## Ca$_{6}$Al$_{2}$O [C2/m, monoclinic]
r2SCAN meta-GGA results
log moment slope with log volume: 0.38
hydrostatic bulk modulus: 35.7 GPa

## Sr2RhHfO6 [Fm-3m]
r2SCAN meta-GGA results
log moment slope with log volume: 0.12
hydrostatic bulk modulus: 181 GPa

## Ni$_{2}$Pt$_{4}$Cu$_{3}$ [C2/m, monoclinic]
r2SCAN meta-GGA results
log moment slope with log volume: 1.00
hydrostatic bulk modulus: 210 GPa

## MnPdS$_{2}$ [R$\bar{3}$m, rhombohedral]
r2SCAN meta-GGA results
log moment slope with log volume: 1.42
hydrostatic bulk modulus: 57.4 GPa

## CaCo$_{3}$Rh$_{3}$As$_{4}$ [P$\bar{6}$m2, hexagonal]
r2SCAN meta-GGA results
log moment slope with log volume: 1.85
hydrostatic bulk modulus: 159 GPa

## Ca$_{5}$La [P$\bar{6}$m2, hexagonal]
r2SCAN meta-GGA results
log moment slope with log volume: 0.22
hydrostatic bulk modulus: 18.9 GPa

## Hf3CoAl3Ge2 [P-62m]
r2SCAN meta-GGA results
log moment slope with log volume: 1.20
hydrostatic bulk modulus: 136 GPa

## AgCuNi$_{2}$F$_{8}$ [Cmmm, orthorhombic]
r²SCAN+U results
log moment slope with log volume: 0.10
hydrostatic bulk modulus: 110 GPa

## Ni$_{3}$MoTe$_{4}$ [P$\bar{4}$3m, cubic]
r2SCAN meta-GGA results
log moment slope with log volume: 0.18
hydrostatic bulk modulus: 45.5 GPa

## Zr$_{2}$CoNi$_{3}$Si$_{4}$ [P$\bar{4}$m2, tetragonal]
r2SCAN meta-GGA results
log moment slope with log volume: 2.30
hydrostatic bulk modulus: 185 GPa

## Ti$_{2}$Co$_{2}$In [P4/mbm, tetragonal]
r2SCAN meta-GGA results
log moment slope with log volume: 3.80
hydrostatic bulk modulus: 130 GPa

## RuZn3 [I4/mmm]
r2SCAN meta-GGA results
log moment slope with log volume: 2.14
hydrostatic bulk modulus: 151 GPa

## NbVCo$_{2}$ [P4/mmm, tetragonal]
r2SCAN meta-GGA results
log moment slope with log volume: 0.62
hydrostatic bulk modulus: 198 GPa

## CrTa$_{2}$Se$_{6}$ [C2/m, monoclinic]
r²SCAN+rVV10 results
log moment slope with log volume: 0.31
hydrostatic bulk modulus: 31.3 GPa

## Ba5Ge2Sb [I4/mcm]
r2SCAN meta-GGA results
log moment slope with log volume: -0.07
hydrostatic bulk modulus: 27.3 GPa

## Mn$_{2}$Au [I4/mmm, tetragonal]
r2SCAN meta-GGA results
log moment slope with log volume: 0.50
hydrostatic bulk modulus: 111 GPa

## La$_{2}$Co$_{4}$Ge$_{3}$As [P4mm, tetragonal]
r2SCAN meta-GGA results
log moment slope with log volume: 1.31
hydrostatic bulk modulus: 108 GPa

## Ba$_{2}$Sr$_{8}$Ni [P$\bar{1}$, triclinic]
r2SCAN meta-GGA results
log moment slope with log volume: -0.06
hydrostatic bulk modulus: 11.7 GPa

## Y$_{2}$Co$_{2}$Zn [C2/c, monoclinic]
r2SCAN meta-GGA results
log moment slope with log volume: 3.84
hydrostatic bulk modulus: 69.3 GPa

## EuZn$_{2}$Sn$_{2}$ [P2$_{1}$/m, monoclinic]
r2SCAN meta-GGA results
log moment slope with log volume: 0.00
hydrostatic bulk modulus: 55.7 GPa

## Mn$_{2}$AsO$_{6}$ [P4$_{2}$/mnm, tetragonal]
r²SCAN+U results
log moment slope with log volume: 0.34
hydrostatic bulk modulus: 209 GPa

## HfTiAs [Pnma]
r2SCAN meta-GGA results
log moment slope with log volume: 11.9
hydrostatic bulk modulus: 146 GPa

## Sc$_{4}$CuIn$_{3}$ [P4/mmm, tetragonal]
r2SCAN meta-GGA results
log moment slope with log volume: 0.32
hydrostatic bulk modulus: 76.0 GPa

## LaSc2Ag [P4mm]
r2SCAN meta-GGA results
log moment slope with log volume: -0.15
hydrostatic bulk modulus: 52.6 GPa